First-principles data

When Ba2CdB2O6 (No. 12) is calculated with BEEF-vdW, the E_form is -2.54 eV/atom.